Computed values

GGA-PBEsol gives C6Si5Sn in #156 (ε_biax = -1.6% in the (0001) plane) a volume of 11 Å³ per atom.

HSE predicts that Cd3Te4Zn in #38 (+3% [100] uniaxial strain) has a volume of 34 Å³ per atom.

PET-OMat-S (machine-learned potential) predicts that AgAs3Ti2 in #115 has a volume of 18 Å³ per atom.

PBE0-1/3+SOC gives BiTeF in P63mc (-1% biaxial strain in the (0001) plane) a volume of 29 Å³ per atom.